First-principles data

- AlScY2 in P4/mmm, #123: PBEsol directionally averaged resistivity–mean free path product 16.98 10⁻¹⁶ Ω m², ab-plane ρ × λ 18.26 10⁻¹⁶ Ω m², ρ_0 × λ (∥ c) 14.90 10⁻¹⁶ Ω m², Poisson's ratio ν_H in the Hill approximation 0.289, speed of sound (longitudinal, polycrystalline) 4.710 km/s, transverse wave speed c_T in a polycrystalline solid 2.564 km/s
- CuPd2V in P4/mmm, #123: PBEsol directionally averaged resistivity–mean free path product 7.767 10⁻¹⁶ Ω m², ab-plane ρ × λ 6.830 10⁻¹⁶ Ω m², ρ_0 × λ (∥ c) 10.71 10⁻¹⁶ Ω m², Poisson's ratio ν_H in the Hill approximation 0.325, speed of sound (longitudinal, polycrystalline) 5.472 km/s, transverse wave speed c_T in a polycrystalline solid 2.784 km/s
- Cd2Nb in P6/mmm, #191: PBEsol directionally averaged resistivity–mean free path product 11.21 10⁻¹⁶ Ω m², ab-plane ρ × λ 16.03 10⁻¹⁶ Ω m², ρ_0 × λ (∥ c) 7.003 10⁻¹⁶ Ω m², Poisson's ratio ν_H in the Hill approximation 0.324, speed of sound (longitudinal, polycrystalline) 4.429 km/s, transverse wave speed c_T in a polycrystalline solid 2.258 km/s
- AlCuGaNi in P4mm, #99: PBEsol directionally averaged resistivity–mean free path product 10.34 10⁻¹⁶ Ω m², ab-plane ρ × λ 9.528 10⁻¹⁶ Ω m², ρ_0 × λ (∥ c) 12.48 10⁻¹⁶ Ω m², Poisson's ratio ν_H in the Hill approximation 0.347, speed of sound (longitudinal, polycrystalline) 5.428 km/s, transverse wave speed c_T in a polycrystalline solid 2.628 km/s
- AuGa2La in R-3m, #166: PBEsol directionally averaged resistivity–mean free path product 14.60 10⁻¹⁶ Ω m², ab-plane ρ × λ 12.59 10⁻¹⁶ Ω m², ρ_0 × λ (∥ c) 21.44 10⁻¹⁶ Ω m², Poisson's ratio ν_H in the Hill approximation 0.299, speed of sound (longitudinal, polycrystalline) 3.830 km/s, transverse wave speed c_T in a polycrystalline solid 2.052 km/s
- LaPSY in R3m, #160: PBEsol directionally averaged resistivity–mean free path product 17.26 10⁻¹⁶ Ω m², ab-plane ρ × λ 17.80 10⁻¹⁶ Ω m², ρ_0 × λ (∥ c) 16.28 10⁻¹⁶ Ω m², Poisson's ratio ν_H in the Hill approximation 0.253, speed of sound (longitudinal, polycrystalline) 5.552 km/s, transverse wave speed c_T in a polycrystalline solid 3.194 km/s
- AuCuPt2 in P4/mmm, #123: PBEsol directionally averaged resistivity–mean free path product 7.091 10⁻¹⁶ Ω m², ab-plane ρ × λ 6.355 10⁻¹⁶ Ω m², ρ_0 × λ (∥ c) 9.227 10⁻¹⁶ Ω m², Poisson's ratio ν_H in the Hill approximation 0.393, speed of sound (longitudinal, polycrystalline) 4.005 km/s, transverse wave speed c_T in a polycrystalline solid 1.680 km/s
- CuMg2Ni in P4/mmm, #123: PBEsol directionally averaged resistivity–mean free path product 8.181 10⁻¹⁶ Ω m², ab-plane ρ × λ 7.878 10⁻¹⁶ Ω m², ρ_0 × λ (∥ c) 8.864 10⁻¹⁶ Ω m², Poisson's ratio ν_H in the Hill approximation 0.316
- AuNi2Si in P4/mmm, #123: PBEsol directionally averaged resistivity–mean free path product 9.213 10⁻¹⁶ Ω m², ab-plane ρ × λ 8.139 10⁻¹⁶ Ω m², ρ_0 × λ (∥ c) 12.52 10⁻¹⁶ Ω m², Poisson's ratio ν_H in the Hill approximation 0.363, speed of sound (longitudinal, polycrystalline) 5.035 km/s, transverse wave speed c_T in a polycrystalline solid 2.334 km/s
- Mg2Si2Sr in I4/mmm, #139: r²SCAN (remark: doubtful: two programs disagree under PBEsol) directionally averaged resistivity–mean free path product 40.67 10⁻¹⁶ Ω m², ρ_0 × λ (∥ c) 36.72 10⁻¹⁶ Ω m²
- NbTa2 in I4/mmm, #139: PBEsol directionally averaged resistivity–mean free path product 4.438 10⁻¹⁶ Ω m², ab-plane ρ × λ 4.139 10⁻¹⁶ Ω m², ρ_0 × λ (∥ c) 5.187 10⁻¹⁶ Ω m², Poisson's ratio ν_H in the Hill approximation 0.366, speed of sound (longitudinal, polycrystalline) 4.410 km/s, transverse wave speed c_T in a polycrystalline solid 2.026 km/s
- YLa in P-6m2: PBEsol directionally averaged resistivity–mean free path product 11.10 10⁻¹⁶ Ω m², ab-plane ρ × λ 11.81 10⁻¹⁶ Ω m², ρ_0 × λ (∥ c) 9.904 10⁻¹⁶ Ω m², Poisson's ratio ν_H in the Hill approximation 0.285, speed of sound (longitudinal, polycrystalline) 3.146 km/s, transverse wave speed c_T in a polycrystalline solid 1.724 km/s